ordered Cd0.75Hg0.25S [P-43m] by HSE03 (remark: doubtful: it includes the strain energy of another functional's geometry) -> enthalpy of mixing ΔH_mix from the F-43m end members CdS and HgS 0.540 meV/atom